{"formula": "AgGaS₂ (silver gallium disulfide)", "sg": "Pmn2₁", "xc": "PET-OMAD-S (machine-learned potential)", "energy relative to the I-42d order [meV/atom]": 93.41}
{"formula": "CuGaS2", "sg": "Ama2", "xc": "WC", "energy relative to the I-42d order [meV/atom]": 45.99}